First-principles data

crystal, symmetry, case, functional, remark, result, observed
Sr₂FeO₃Cl, "P4/nmm, no. 129", -, r²SCAN+D3(BJ), -, formation energy per atom -2.67 eV atom⁻¹, -
chalcopyrite AgAlTe₂, -, -, LDA, -, c33 69.85 GPa; c44 25.60 GPa; Poisson's ratio ν_H in the Hill approximation 0.357; polycrystalline P-wave velocity 3.853 km s⁻¹; polycrystalline transverse sound velocity 1.817 km s⁻¹; θ_D from elastic constants 197.9 K, -
Sr₂Fe₂CP₂, "C2/m, no. 12", -, r2SCAN, -, unit cell dimension a 10.76 Å; b-axis lattice constant 3.849 Å; c lattice constant 7.050 Å; crystallographic density D_x 4.932 g/cm3; mean nearest-neighbor separation 2.173 Å; interaxial angle β in the conventional cell 123.6 deg, -
hcp Ru, -, -, MACE-MPA-0 (machine-learned potential), -, θ_D from elastic constants 580.2 K, Debye temperature = 600 K (hexagonal)
Hf6SnBi2, P-62c, -, PET-MAD-S 1.6 (machine-learned potential), doubtful: a label or description may not fit the structure that was computed, total energy with respect to the P6̄2m configuration with 50% unlike-atom pairs 26.39 meV/atom, -
Ba₂TiSnO₆, "Fm3̄m, no. 225", "-2.25% biaxial strain in (001), no Poisson relaxation", PBEsol, -, low-frequency dielectric constant 25.9, -
SnH3BCl5NSi, P21/m, -, rVV10, -, theoretical energy band gap 4.57 eV, -
BaLu₂PdO₅, "P4/mbm, no. 127", -, SevenNet-0 (machine-learned potential), -, min. optical phonon freq. at Γ (imag. as negative) 43.73 cm^-1, -
Ta2O5, C2/m, +1.5% shear strain between [001] and [010], r2SCAN, doubtful: it relaxed to a cell whose proportions differ from the given one's by over 8%, median photon energy of the optical transitions 7.914 eV; energy relative to the unstrained structure 0.271 meV/atom; shear stress σ_s 0.326 GPa, -
TiPd, "P4/mmm, no. 123", -, LDA, -, D(E) averaged from about 0.2 eV below to about 0.2 eV above E_F 1.371 states/eV per atom; mean magnitude of the group velocity on the Fermi surface 3.468 10⁵ m/s, -
C₁₄H₈S₆, "P2₁/c, no. 14", under 4 GPa, HSE06+D3(BJ), doubtful: the cell isn't fully relaxed, theoretical smallest direct gap 1.826 eV; directionally averaged hole effective mass (harmonic mean) 1.598 m_e, -
Cr₃Fe, "Pm3̄n, no. 223", -, PBEsol, doubtful, Poisson's ratio ν_H in the Hill approximation 0.293; polycrystalline P-wave velocity 7.658 km s⁻¹; polycrystalline transverse sound velocity 4.145 km s⁻¹; θ_D from elastic constants 621.2 K, -
TiPt₃S₃Se₅, "P3m1, no. 156", -, optB86b-vdW, -, D(E) averaged from about 0.4 eV below to about 0.4 eV above E_F 0.322 states/eV per atom, -
Cu₃Pb, "I4/mmm, no. 139", -, MS-B86bl, -, D(E) averaged from about 0.2 eV below to about 0.2 eV above E_F 0.281 states/eV per atom; mean magnitude of the group velocity on the Fermi surface 8.960 10⁵ m/s, -
Sr₃CaAu₆Ag₂, "F222, no. 22", under 2 GPa, LDA, -, D(E) averaged from about 0.4 eV below to about 0.4 eV above E_F 0.342 states/eV per atom, -
Ag3RhCo6, P3m1, -, MACE-MPA-0 (machine-learned potential), without LO-TO splitting, highest optical phonon frequency at Γ 235 cm^-1, -